DFT results

Calculations on the reaction O-H* + SbBr3 → O-SbBr2* + HBr (first ligand exchange) on hydroxylated α-cristobalite SiO2(101) with 4.9 single silanols per nm² (slab model with a 1.63 nm² lateral cell) with transition-state theory on r2SCAN+rVV10 (remark: this method missed its lab check on barriers; a higher saddle may lie on the way; the products lie above the transition state) yield a base-10 logarithm of the per-site rate (s⁻¹, per free site) of barrier crossing from the gas at 1 Torr and 100 °C of -0.4, a base-10 logarithm of the per-site rate (s⁻¹, per free site) of barrier crossing from the gas at 1 Torr and 200 °C of -0.3, a base-10 logarithm of the per-site rate (s⁻¹, per free site) of barrier crossing from the gas at 1 Torr and 300 °C of -0.2, a base-10 logarithm of the per-site rate (s⁻¹, per free site) of barrier crossing from the gas at 1 Torr and 400 °C of -0.1, a base-10 logarithm of the rate constant (s⁻¹) at 100 °C, with the adsorbed state as the initial state of 3.4 and a base-10 logarithm of the rate constant (s⁻¹) at 200 °C, with the adsorbed state as the initial state of 5.3.